L12 PtCo3, (110) in-plane biaxial strain of -2.4% by DFT (LDA) -> density of states within about 0.2 eV of the Fermi level 1.276 states/eV per atom, mean Fermi velocity 3.093 10⁵ m/s, spin polarisation near the Fermi level -40.94 %, largest spin moment on one atom 1.545 μB, magnetocrystalline anisotropy (positive for an easy axis) 0.293 meV/atom, magnetocrystalline anisotropy per volume (positive for an easy axis) 4.265 MJ/m³ [expt.: unstrained PtCo3 (phase not stated): magnetic anisotropy constant = 2 MJ/m³ (chemically ordered)]
Zr2Mo2CrC5 (R3m), +2% uniaxial strain along [0001], other dimensions held by DFT (r2SCAN) -> mean distance to the nearest neighbour 2.215 Å, shortest distance from C to its first shell of neighbours 2.160 Å, longest distance from C to its first shell of neighbours 2.327 Å